Formula & Case & Method & Remark & Energy to release F into an interstitial site 4.8 Å into Al0.25Ga0.75N, Fermi level at the Al0.25Ga0.75N conduction-band minimum [eV] \\
\hline
an N dangling bond (backed by three Ga) with added F near the interface of SiO2 on the polar faces of Al0.25Ga0.75N & 1.1 Å into the Al0.25Ga0.75N from interface 2, the N face, (000-1), of Al0.25Ga0.75N against SiO2 & r²SCAN & one site in one model; the site was built around H, so may be tight; a lower structure may be missing; the passivant doesn't stay bonded at the defect; the defect moves or rebonds away from this site; not checked against measurements & -0.13 \\